formula & case & functional & remark & result \\
\hline
polar orthorhombic (Pca21) ZrO$_{2}$ with Sc on 6.25% of the cation sites and compensating vacancies on 1.56% of the O sites & -2% biaxially strained (111) film, disorder represented by a single Zr$_{30}$Sc$_{2}$O$_{63}$ SQS, concerted polarization flip via Pbcm as the oxygens pass between cations from one side of their plane to the other & HSE06 on r2SCAN+rVV10 geometries & - & calculated energy band gap (at the transition state) 4.7 eV \\
polar orthorhombic (Pca21) ZrO$_{2}$ with Yb on 12.5% of the cation sites and compensating vacancies on 3.12% of the O sites & stress-free, Zr$_{28}$Yb$_{4}$O$_{62}$ SQS supercell, one configuration & HSE06 on r2SCAN+rVV10 geometries & not checked against measurements; 4f levels left out & calculated energy band gap (counting any defect levels) 5.2 eV \\